{"formula": "Ta5TiN3", "sg": "Cm", "xc": "WC", "calculated band gap Eg [eV]": 0.0}